Computed values

compound; symmetry; method; cell volume per atom [Å³/atom]
LiInPBr; R3m; PBE+D3(BJ); 23